DFT results

- tetragonal Al4ZnCo3 in P4/mmm, tetragonal: r²SCAN unscreened plasma energy of free electrons 3.76 eV, least unscreened plasma energy over polarisations 1.96 eV, lowest plasmon 19.06 eV, sunlight absorbed by an opaque piece 42 %, daylight through a 10 nm film 22 %, width of hyperbolic range 0.00 eV